Within HSE03, magnesium cobalt tungsten oxide (Mg2CoWO6) (R3, No. 146) is found to have a computed widest gap near the Fermi level of 3.289 eV, a computed gap between filled and empty levels of 3.289 eV and a largest spin moment on one atom of 2.653 μB.
A15 V3Au was studied in DFT-LDA, where its density of states within about 0.4 eV of the Fermi level equals 1.404 states/eV per atom.
intermetallic TiIr2Ga (I4/mmm, No. 139) was studied in DFT (PBEsol), where its volume equals 14.1 Å³ per atom.
Within r2SCAN meta-GGA, TaNbN (P-3m1) is found to have a volume of 13.5 Å³ per atom.
Within HSE06 hybrid DFT, the (100) surface of gold tin antimonide (Au3SnSb2) (I4/mmm, No. 139) (t_film = 8.0 Å) (remark: doubtful: it includes the strain energy of another functional's geometry) is found to have a surface energy of 0.61 J/m².
Within PET-OMat-S (machine-learned potential), intermetallic Co4PdNi (P3m1, No. 156) is found to have an elastic constant C44 of 65.26 GPa, a Poisson's ratio (Hill average) of 0.301, a longitudinal speed of sound in a polycrystal of 5.542 km/s, a transverse speed of sound in a polycrystal of 2.958 km/s and an elastic Debye temperature of 433.1 K.
Within HSE06 hybrid DFT, a (11-20)-oriented intermetallic SrTiSn3 surface (P6_3/mmc, No. 194) (t_film = 10.4 Å) is found to have a work function of 4.12 eV.
Within r2SCAN meta-GGA, tin incorporated on the titanium sublattice (SnTi) (site 2 of 3) in titanium tantalum oxide (TiTaO4) (Cmm2, No. 35) (1/6 substitution) is found to have a density of states within about 0.4 eV of the Fermi level of 0.283 states/eV per atom, a spin polarisation near the Fermi level of 62.15 %, a net spin moment of the cell of 4.007 μB and a largest spin moment on one atom of 0.751 μB.
Within optB88-vdW, the (110) surface of vanadium tungsten silicide (VW2Si6) (I4/mmm, No. 139) (t_film = 6.7 Å) (remark: doubtful: it includes the strain energy of another functional's geometry) is found to have a surface energy of 2.31 J/m².
Within r2SCAN+D3(BJ), a sheet of LaTe2S (Cmcm) (1 layer) (remark: doubtful) is found to have a work function of 4.90 eV.
Within SCAN, intermetallic TiNbAl6 (P4/mmm, No. 123) (remark: doubtful: it includes the strain energy of another functional's geometry) is found to have an energy of mixing from TiAl3 and NbAl3 in the Pm-3m structure of -0.318 meV/atom.
A sheet of HfSSe (C2/m) (1 layer) was studied in HISS, where its computed smallest direct gap equals 1.910 eV and its hole mass (harmonic mean over directions) equals 0.216 m_e.
Within r2SCAN meta-GGA, the (001) surface of Mg5MnPt6 (Immm) (18.7 Å film) is found to have a work function of 4.09 eV.
a (110)-oriented intermetallic FePd2Cu surface (P4/mmm, No. 123) (t_film = 5.8 Å) was studied in r2SCAN meta-GGA (remark: doubtful), where its spin polarisation near the Fermi level equals -61.79 %.
Within DFT (PBEsol), a neutral missing titanium atom (VTi) (next to 1 Co, 5 Pt, 5 Si and 4 Ti) in titanium cobalt platinum silicide (Ti4CoPt3Si4) (Pm, No. 6) (24 atoms/cell) is found to have a density of states within about 0.4 eV of the Fermi level of 0.681 states/eV per atom.
Cd substituting for Al in FeGa4Al (I4/mcm) (1 in 4) was studied in PBEsol+DMFT, where its largest lasting moment of a d shell in the paramagnet equals 0.677 μB and its largest instantaneous moment of a d shell equals 1.798 μB.
Within DFT (PBEsol), intermetallic RuCo4Ni (Amm2, No. 38) is found to have a longitudinal speed of sound in a polycrystal of 6.446 km/s, a transverse speed of sound in a polycrystal of 3.519 km/s and an elastic Debye temperature of 527.1 K.
intermetallic Ta4WMo (P4/mmm, No. 123) was studied in PET-MAD-S 1.6 (machine-learned potential), where its volume equals 17.3 Å³ per atom.
Within HSE06+D3(BJ), a neutral In vacancy (site 3 of 6) in In6Ga2Te3Se5 (P3m1) (48-atom cell) (remark: doubtful) is found to have a net spin moment of the cell of 1 μB.
Within HSE06 hybrid DFT, the (010) surface of Hg3STe2 (Imm2) (13.4 Å film) is found to have an ionization energy of 5.31 eV.
The (010) surface of CsHgFCl2 (P21/m) (9.0 Å film) was studied in sX-LDA (remark: doubtful: the cells may differ in a second way, such as a distortion that only some of them made, so their differences needn't come from the stated change), where its ionization energy equals 7.20 eV.
Within DFT (PBEsol), rhenium incorporated on the manganese sublattice (ReMn) in manganese cobalt silicide (Mn3Co8Si5) (Pm-3m, No. 221) (1/6 substitution) is found to have a net spin moment of the cell of 33.85 μB and a largest spin moment on one atom of 3.133 μB.
Within r2SCAN meta-GGA, the (11-20) surface of potassium praseodymium sulfide (KPrS2) (R-3m, No. 166) (t_film = 4.1 Å) is found to have an electron affinity of 3.32 eV.
Within r2SCAN meta-GGA, the (110) surface of magnesium gold antimonide (MgAuSb) (F-43m, No. 216) (t_film = 11.4 Å) is found to have a work function of 4.19 eV.